First-principles data

| Compound | Symmetry | System | Theory | Remark | Pair binding energy (negative = bound) [eV] |
|---|---|---|---|---|---|
| AlGa5InSb7 | #1 | pair in the middle configuration | DFT (LDA) | doubtful: it includes the strain energy of another functional's geometry | -0.045 |